| compound | space group | functional | remark | E_f [eV per atom] | experiment |
|---|---|---|---|---|---|
| RuNb3Ta2 | Cmmm | SevenNet-0 (machine-learned potential) | - | -0.12 | - |
| Ru2CaC2 | I4/mmm | TM | doubtful: it includes the strain energy of another functional's geometry | 0.14 | - |
| Al2CaBa2P4 | C2/m | r2SCAN | - | -1.17 | - |
| Al2W3Ta3 | R32 | rev-vdW-DF2 | doubtful: it includes the strain energy of another functional's geometry | -0.09 | - |
| In4TeS3 | Pm | r2SCAN | - | -0.60 | - |
| lanthanum triiodide | Cmcm | rVV10 | - | -1.95 | formation enthalpy -668.9 kJ/mol (298 K) |
| Cu3Au5 | P4/mmm | MACE-MPA-0 (machine-learned potential) | - | -0.04 | - |
| Bi4ZnMgSr2 | I-4m2 | r2SCAN+SOC | doubtful: it includes the strain energy of another functional's geometry | -0.61 | - |
| BiSn4Te5 | I4/m | r2SCAN+SOC | doubtful: it includes the strain energy of another functional's geometry | -0.20 | - |
| rock-salt PbTe | Fm-3m | r2SCAN+rVV10 | doubtful: it includes the strain energy of another functional's geometry | -0.50 | formation enthalpy -73.2 kJ/mol, or -0.379 eV/atom (B1, 298 K) |
| Co7FeMn2 | P1 | BEEF-vdW | doubtful: it includes the strain energy of another functional's geometry | 0.07 | - |
| ZrSi2O6 | C2/c | r2SCAN | - | -3.23 | - |